{"compound": "Ra2Fe3O6(O2)", "space_group": "#121", "method": "DFT-HSE06", "maximum magnetic moment on an individual atom [Bohr magnetons]": 3.72, "volume magnetization μ_0M [T]": 0.05, "min(E_non-FM) − E_FM [meV per magnetic atom]": -331}
{"compound": "PtAu2CrO6", "space_group": "P2/m", "method": "r2SCAN+U", "formation energy per atom [eV/atom]": -0.86}
{"compound": "TiGeF6", "space_group": "#148", "method": "DFT-HSE06", "calculated minimum direct band gap [eV]": 5.16}
{"compound": "InTi4N3", "space_group": "#166", "method": "DFT-r2SCAN", "net spin moment [μB/atom]": 0.00}
{"compound": "Nb2Rh2B3", "space_group": "#15", "method": "DFT-r2SCAN", "crystal density [g/cm³]": 8.95, "E_hull (compound itself excluded from the hull) [meV/atom]": 116, "E_coh [eV/atom]": 6.62, "D(E_F) [per eV per atom]": 0.50}
{"compound": "La2Co2S5", "space_group": "Pnma", "method": "r2SCAN+rVV10", "atomic volume [Å^3/atom]": 19.7}
{"compound": "Cu2TiO4", "space_group": "#139", "method": "DFT-r2SCAN", "atomic volume [Å^3/atom]": 10.6}
{"compound": "Bi2Mn2O3Se2", "space_group": "#139", "method": "DFT-r2SCAN", "largest altermagnetic band splitting [eV]": 1.41, "average altermagnetic spin splitting [eV]": 0.607, "energy gain of the most stable altermagnetic configuration over the lowest non-altermagnetic one [meV per magnetic atom]": 1.9}
{"compound": "rock-salt ScN", "space_group": "Fm-3m", "system": "(100) surface", "method": "DFT-r2SCAN", "ionization potential [eV]": 3.69}
{"compound": "SrGa2BiAs", "space_group": "#6", "method": "r2SCAN+rVV10", "atomic volume [Å^3/atom]": 26.1}
{"compound": "CdIn4I6", "space_group": "#128", "method": "HSEsol", "calculated minimum direct band gap [eV]": 1.87, "crystal density [g/cm³]": 5.75, "E_hull (compound itself excluded from the hull) [meV/atom]": 3}
{"compound": "Fe5Ir2Ga", "space_group": "#123", "method": "DFT-r2SCAN", "crystal density [g/cm³]": 11.62, "E_hull (compound itself excluded from the hull) [meV/atom]": 89, "E_coh [eV/atom]": 5.18, "D(E_F) [per eV per atom]": 0.66}